Calculated properties

Co3NiAl8 in Pm-3m, No. 221; EAM (force field); V/N 15 Å³/atom
TaAsP in P4/nmm, No. 129; DFT (LDA); formation energy per atom -0.5 eV per atom
sphalerite zinc telluride; DFT-r2SCAN; unit cell dimension a 6.113 angstrom; ρ_calc 5.612 g/cc; ⟨dNN⟩ 2.647 angstrom; mean bond length at the Zn site for 4-fold coordination 2.647 angstrom; vs lab value: a = 6.09 Å (zincblende, 300 K), density = 5.72 g/cm³ (cubic, 298 K)
In2GaTe2Se in P-3m1, +3% biaxial strain in the (11-20) plane; DFT-PBEsol; V/N 27 Å³/atom
ordered HgGeP1.5As0.5 in C2, No. 5; DFT-r2SCAN; formation energy per atom 0.0 eV per atom
TiZrZn2 in P4/mmm; DFT-PBEsol; elastic stiffness coefficient c44 92.06 GPa; Poisson's ratio (Voigt–Reuss–Hill average) 0.309
GeSi8C in R3m, No. 160, +1.5% (10-10) biaxial strain; DFT (LDA); electronic DOS in a window of about ±0.2 eV centered on the Fermi energy 0.072 states/eV per atom
Hf3MnO in Pm-3m, No. 221; DFT-HSE06; net magnetization 0.6 μB/atom
Cu4ZrTe4 in I-42m, No. 121; DFT-PBEsol; elastic Debye temperature θD 243.8 K
Ti3Ge in Pm-3m, No. 221; DFT (LDA); electronic DOS in a window of about ±0.2 eV centered on the Fermi energy 1.355 states/eV per atom; mean carrier speed at the Fermi energy 2.322 10⁵ m/s
TaHfW3 in I4mm, No. 107; DFT-r2SCAN; calculated bandgap 0.0 eV
Ru7Al2 in P-3m1, No. 164; DFT-HSE06; electronic DOS in a window of about ±0.2 eV centered on the Fermi energy 0.384 states/eV per atom; DOS spin polarization near EF 7.52 %; largest on-site spin moment 2.120 μB